Computed values

Meep, on r2SCAN predicts that In1 Ir2 Pt4 Sn1 (P4/mmm) has a contrast of the mask's dense lines of 97.5 % and a mask's difference in best focus between two pitches of 5.9 nm.

Meep, on r2SCAN gives Al2 Ir3 Mn1 (P-3m1) a contrast of the mask's dense lines of 97.7 % and a mask's difference in best focus between two pitches of 5.6 nm.

Meep, on r2SCAN predicts that Al1 N8 Ta7 (Fm-3m) has a contrast of the mask's dense lines of 100 % and a mask's difference in best focus between two pitches of 11.3 nm.

Meep, on r2SCAN predicts that B2 Nb1 Ti1 (Amm2) has a contrast of the mask's dense lines of 94.7 % and a mask's difference in best focus between two pitches of 6.4 nm.

Meep, on r2SCAN predicts that Ta9Nb4O10 (P4/mmm) has a contrast of the mask's dense lines of 95.1 % and a mask's difference in best focus between two pitches of 7.2 nm.

Meep, on r2SCAN predicts that Bi1 Ga1 O4 (Cmmm) has a contrast of the mask's dense lines of 99.9 % and a mask's difference in best focus between two pitches of 16.5 nm.

Meep, on r2SCAN gives Ge1 Ir1 (Pnma) a contrast of the mask's dense lines of 96.0 % and a mask's difference in best focus between two pitches of 5.4 nm.

Meep, on r2SCAN gives ThCr2Si2-type PrIr2Si2 a contrast of the mask's dense lines of 96.7 % and a mask's difference in best focus between two pitches of 5.5 nm.

Meep, on r2SCAN gives Sn5Se7 (C2/m) a contrast of the mask's dense lines of 93.1 % and a mask's difference in best focus between two pitches of 11.8 nm.

Meep, on r2SCAN predicts that RuAl3 (I4/mmm) has a contrast of the mask's dense lines of 92.3 % and a mask's difference in best focus between two pitches of 7.5 nm.

Meep, on r2SCAN gives B2 Ni1 Ta1 (Pnma) a contrast of the mask's dense lines of 96.6 % and a mask's difference in best focus between two pitches of 5.8 nm.

Meep, on r2SCAN predicts that Ta2Mn3Ge (P63/mmc) has a contrast of the mask's dense lines of 93.1 % and a mask's difference in best focus between two pitches of 8.3 nm.

Meep, on r2SCAN predicts that La1 Ru1 Sn3 (Pm-3n) has a contrast of the mask's dense lines of 92.4 % and a mask's difference in best focus between two pitches of 11.8 nm.

Meep, on r2SCAN predicts that Mn3 Si1 W2 (P6_3/mmc) has a contrast of the mask's dense lines of 92.3 % and a mask's difference in best focus between two pitches of 9.0 nm.

Meep, on r2SCAN gives B8 Hf1 Ir6 Ta1 (P-6) a contrast of the mask's dense lines of 97.2 % and a mask's difference in best focus between two pitches of 5.7 nm.

Meep, on r2SCAN+rVV10 predicts that SnTaS2 (P63/mmc) has a contrast of the mask's dense lines of 94.8 % and a mask's difference in best focus between two pitches of 6.1 nm.

Meep, on r2SCAN gives B1 Fe1 Ta1 (P-62m) a contrast of the mask's dense lines of 94.6 % and a mask's difference in best focus between two pitches of 6.5 nm.

Meep, on r2SCAN+rVV10 predicts that HgIn4Br5 (P4/m) has a contrast of the mask's dense lines of 93.8 % and a mask's difference in best focus between two pitches of 10.2 nm.

Meep, on r2SCAN predicts that Hf1 Re1 Si1 (P-62m) has a contrast of the mask's dense lines of 96.1 % and a mask's difference in best focus between two pitches of 6.0 nm.

Meep, on r2SCAN gives Al2 Co2 Si1 (P-3m1) a contrast of the mask's dense lines of 93.3 % and a mask's difference in best focus between two pitches of 7.7 nm.

Meep, on r2SCAN predicts that Bi2 Hf4 Ir1 Nb1 (I4/mcm) has a contrast of the mask's dense lines of 93.3 % and a mask's difference in best focus between two pitches of 6.6 nm.

Meep, on r2SCAN+rVV10 gives Ge1 Hg1 Se1 (P2_1/m) a contrast of the mask's dense lines of 93.1 % and a mask's difference in best focus between two pitches of 14.4 nm.

Meep, on r2SCAN predicts that Al1 Hf4 Se8 (F-43m) has a contrast of the mask's dense lines of 97.5 % and a mask's difference in best focus between two pitches of 5.5 nm.

Meep, on r2SCAN+rVV10 gives tungsten aluminum boride MAB phase a contrast of the mask's dense lines of 93.2 % and a mask's difference in best focus between two pitches of 5.8 nm.

Meep, on r2SCAN+rVV10 with the gap of HSE06 gives Hg1 Se2 W1 (P-6m2) a contrast of the mask's dense lines of 94.7 % and a mask's difference in best focus between two pitches of 7.2 nm.

Meep, on r2SCAN gives Re2 Ti1 W1 (Fm-3m) a contrast of the mask's dense lines of 90.6 % and a mask's difference in best focus between two pitches of 11.8 nm.

Meep, on r2SCAN+rVV10 gives Ir6Ga2B (I4/m) a contrast of the mask's dense lines of 95.4 % and a mask's difference in best focus between two pitches of 6.2 nm.

Meep, on r2SCAN gives As5 Hf1 Ta4 (R3m) a contrast of the mask's dense lines of 94.4 % and a mask's difference in best focus between two pitches of 5.2 nm.

Meep, on r2SCAN+rVV10 gives Ag1 B3 Ta2 (Pmmn) a contrast of the mask's dense lines of 96.5 % and a mask's difference in best focus between two pitches of 5.8 nm.

Meep, on r2SCAN+rVV10 predicts that S1 Sn1 Zr1 (P4/nmm) has a contrast of the mask's dense lines of 92.2 % and a mask's difference in best focus between two pitches of 9.2 nm.

Meep, on r2SCAN predicts that Cu1 Si1 Ta1 (P4/nmm) has a contrast of the mask's dense lines of 95.0 % and a mask's difference in best focus between two pitches of 6.0 nm.

Meep, on r2SCAN predicts that ordered Hf0.5Zr0.5O (P321) has a contrast of the mask's dense lines of 99.8 % and a mask's difference in best focus between two pitches of 6.4 nm.